DFT results

Task: estimate the hybrid DFT (HSE06) result for a Si dangling bond (backed by three Si, a centre of the Pb family) with B in place of the Si near the interface of SiO₂/Si(001) (model 3) (0.9 Å from interface 1 on the Si side) (remark: one site in one model; not checked against measurements).
Answer: passivation reaction energy (negative if exothermic) exchanging atoms with α-rhombohedral B and Si (Fermi level at mid-gap of Si) 0.04 eV

Q: What does HISS give for a Si dangling bond (backed by two N and one O) with B in place of the Si near the interface of SiO2 on Si3N4 (0.7 Å into the amorphous Si3N4 from interface 2) (remark: one site in one model; not checked against measurements)?
A: The passivation reaction energy (negative if exothermic) exchanging atoms with α-rhombohedral B and Si (Fermi level at mid-gap of amorphous Si3N4) is -1.86 eV.

Q: What does HISS give for a Si dangling bond (backed by three Si, a model of the Pb1 centre) with B in place of the Si near the interface of Si4O5N2 on Si(001) (1.1 Å into the Si from interface 2) (remark: one site in one model; not checked against measurements)?
A: The passivation reaction energy (negative if exothermic) exchanging atoms with α-rhombohedral B and Si (Fermi level at mid-gap of Si) is 0.18 eV.